Computed values

r²SCAN+rVV10 predicts that the reaction GeH4(g) + H* → GeH3* + H2(g) (exchange with a surface group; the molecule's Ge atom gives one of its own H atoms to the leaving group, and takes the surface's) at a surface Si atom on H-covered Si(001)-2×1, strained by +1.5% in its plane (2.44 nm² cell) has a zero-point energy correction to the activation energy from the adsorbed state of -0.12 eV, a ZPE correction to the transition state energy, referenced to the separated reactants of -0.09 eV, a zero-point vibrational contribution to ΔE_ads in the pre-reaction state of 0.03 eV and a zero-point vibrational energy (ZPVE) correction to the reaction energy between separated reactants and separated products of -0.11 eV.